Computed values

Ba2NiF6 [P-3m1]; hybrid DFT (HSE06); incompressibility 74 GPa
InAu4 [I4/m, tetragonal]; DFT-PBEsol; incompressibility 148 GPa
V3NbO10 [P1, triclinic]; SevenNet-0+D3(BJ) (machine-learned potential); incompressibility 94 GPa
Ru3WSi2 [P4/mmm, tetragonal]; DFT (LDA); incompressibility 313 GPa
Au3CuV2 [Pm, monoclinic]; PET-OMat-S (machine-learned potential); incompressibility 118 GPa
Ni3Cu3Sb2 [Fmmm, orthorhombic]; MACE-MPA-0 (machine-learned potential); incompressibility 130 GPa
Cu6PtNi3Sc6 [P-6, hexagonal]; PET-OMat-S (machine-learned potential); incompressibility 98 GPa
BiAuTe [P2_13, cubic]; PET-OMat-S (machine-learned potential); incompressibility 54 GPa
AlPtPd2 [P4/mmm, tetragonal]; DFT-PBEsol; incompressibility 212 GPa
Pd6Au4MgAl [Amm2]; PET-OMat-S (machine-learned potential); incompressibility 137 GPa
MgHf5Ir6 [Immm]; DFT-PBEsol; incompressibility 200 GPa
Y2Pt3Al [P63/mmc]; DFT-PBEsol; incompressibility 157 GPa
Ga3Cd3V [R-3m, rhombohedral]; DFT-PBEsol; incompressibility 89 GPa
Sc3Y5As2P6 [R-3m, rhombohedral]; PET-OMAD-S (machine-learned potential); incompressibility 89 GPa
Zn4Pt2Sr [P4_2/mnm, tetragonal]; DFT-PBEsol; incompressibility 102 GPa
Ga2AuMgBa [Imm2, orthorhombic]; DFT-PBEsol; incompressibility 56 GPa